First-principles data

MACE-MPA-0 (machine-learned potential) predicts that BaPdP (P63/mmc) (remark: without LO-TO splitting) has a maximum zone-center phonon frequency (no LO-TO splitting) of 206 1/cm.
SevenNet-l3i5 (machine-learned potential) gives ZrNbCoSi₂ (I4̄m2) (remark: without LO-TO splitting) a maximum zone-center phonon frequency (no LO-TO splitting) of 469 1/cm.